Task: estimate the DD-PBE0 on HSE06 geometries result for the Nb_{Hf}–H_{i} complex in monoclinic HfO2 (charge +1, spin 1/2, about C1 symmetry, nucleus: O with 1 Nb at 2.09 Å and 3 Hf at 2.15 to 2.25 Å, 2.09 Å from the atom with the most spin).
Answer: ¹⁷O A_iso -0.46 MHz, A_dip(¹⁷O) (A∥ = A_iso + 2A_dip) -6.50 MHz, ¹⁷O NQCC -1.28 MHz and spin density integrated over the atom's Voronoi cell 0.048 electrons